[HSE06] RbLiTeCl₆ (P312): calculated lowest direct band-gap energy E_dir = 3.957 eV
[HSE06] HfZr₄ intermetallic (Immm), +1% biaxial strain parallel to (010): lowest optical-branch frequency at the BZ center (negative for an imaginary mode) = 61.95 1/cm
[r2SCAN] CsPbBiCl₆ (cesium lead bismuth chloride) (P312) (remark: without LO-TO splitting): highest Γ-point phonon frequency = 242 1/cm
[r²SCAN+SOC] V₃AuCu intermetallic (I4mm): average volume per atom = 13.6 Å³ per atom
[PET-OMat-S+D3(BJ) (machine-learned potential)] AuAlS₂ (gold aluminum sulfide) (P3m1): average volume per atom = 17.8 Å³ per atom
[PBEsol] Hg2Zn3Se4Te (R3m): lowest optical-branch frequency at the BZ center (negative for an imaginary mode) = 14.37 1/cm
[r2SCAN] GaSbO₄ (P2₁/c): orientationally averaged electronic relative permittivity εr,∞ = 4.074, directionally averaged long-wavelength refractive index = 2.018
[PBEsol] InAl₃P₄ (indium aluminum phosphide) (Amm2), at 3 GPa: average volume per atom = 20.9 Å³ per atom
[rev-vdW-DF2] AuSnBi intermetallic (F4̄3m): average band velocity magnitude at EF = 7.810 10⁵ m/s
[r2SCAN] ScInS₃ (scandium indium sulfide) (P2₁/m), lattice parameters set to ScInSe₃ values: calculated band gap = 2.14 eV
[SCAN] Al₃P₂As (I4̄m2): calculated band gap = 1.81 eV
[PBEsol] Ir₂B (iridium boride) (P6₃/mmc): average volume per atom = 11.7 Å³ per atom
[PBEsol] NaCdClBr₂ (P2₁/m): electron effective mass m* = 0.34 m0
[PBEsol] Ag2Cu5 (I4/mmm): lowest optical-branch frequency at the BZ center (negative for an imaginary mode) = 73.75 1/cm
[r2SCAN] Ga4AsBi3 (R3m): DOS within ~0.2 eV of EF = 0.076 states/eV per atom
[LDA] LaRhPb₃ intermetallic (I4mm): ΔHf = -0.37 eV atom⁻¹
[PBEsol+DMFT] D022 VAl₃, shear strain of +4.5% between the [100] and [001] directions: largest local d moment surviving at long times in the paramagnet = 0.169 μ_B, maximum instantaneous local moment of a d shell = 1.848 μ_B, quasiparticle mass enhancement factor m*/mb = 1.249
[spline MEAM (force field)] bct Si (I4/mmm), +1.5% uniaxial strain along [001]: strain energy per atom = 2.282 meV per atom, longitudinal stress in uniaxial tension (+) or compression (−) = 2.320 GPa
[r2SCAN] RbAlMo₂O₈ (rubidium aluminum molybdenum oxide) (P3̄m1): ρ_calc = 3.583 g/cm^3, mean NN distance = 1.872 Å, cell parameter a = 5.566 Å, lattice parameter c = 7.467 Å, ⟨dNN⟩ (Rb site, 12-fold coordination) = 3.133 Å
[mBEEF] Rb2Li2TeSe (Imma) (remark: doubtful): harmonic average of the effective mass of holes over crystal directions = 0.997 m0
[r2SCAN] MgGaP (magnesium gallium phosphide) (P4/nmm): average volume per atom = 19.4 Å³ per atom
[r2SCAN] NiCu₂In intermetallic (P4/mmm): average volume per atom = 13.4 Å³ per atom
[r2SCAN] Cd₄S₂SeTe (R3m), uniaxially strained by -0.75% along [11̄00]: average volume per atom = 28.5 Å³ per atom
[r2SCAN] TaW₃ intermetallic (P4/nmm): cell parameter a = 3.192 Å, lattice parameter c = 12.83 Å, ρ_calc = 18.61 g/cm^3, mean NN distance = 2.748 Å
[SCAN+rVV10] Sr₂PdO₄ (strontium palladium oxide) (Cmmm): average volume per atom = 16.6 Å³ per atom
[PBEsol] Mg₅Y intermetallic (P2/m): average volume per atom = 24.0 Å³ per atom
[AM05] Ca₄AsSbO (I4mm): average volume per atom = 23.9 Å³ per atom
[HSE06] SrPbV₂O₈ (strontium lead vanadium oxide) (P3̄), lattice parameters set to SrGeV₂O₈ values: calculated lowest direct band-gap energy E_dir = 4.237 eV
[RS-DDH] C₂N₂ (Pbca), at 2 GPa: calculated band gap = 7.63 eV
[PBEsol] ScZr₄Al intermetallic (Cmmm) (remark: without LO-TO splitting): highest Γ-point phonon frequency = 239 1/cm
[r²SCAN+SOC] Pb₂Sn₂SSe₃ (Pmm2), uniaxially strained by -1.5% along [010]: average volume per atom = 27.5 Å³ per atom
[PBEsol] ScGe (scandium germanide) (Cmcm): DOS within ~0.2 eV of EF = 0.502 states/eV per atom, average band velocity magnitude at EF = 4.491 10⁵ m/s